Crystal  Case  Method  Remark  ΔRA relative to the clean boundary [fΩ m²]  Area-normalized resistance [fΩ m²]  Mean electron reflection probability [%]  Ballistic Landauer conductance per unit area [×10¹⁵ S/m²]
Cl at the Σ11 (113)[1-10] symmetric tilt grain boundary in bcc Mo  interstitial, 1.01 solute atoms per nm²  LAK + Landauer transport  the same calculation in r2SCAN missed its lab check on pure metals' clean boundaries; may not be converged  0.099  1.01  54.2  0.5378